We ran r²SCAN with spin–orbit coupling on In₂Nb₃Cl₉ (indium niobium chloride) (C2/m, #12) and found that its hole-band spin splitting is 0.00 meV, its spin-splitting parameter α of the valence band is 0.00 eV Å, its conduction band spin-splitting energy is 0.00 meV and its spin-splitting parameter α of the conduction band is 0.00 eV Å.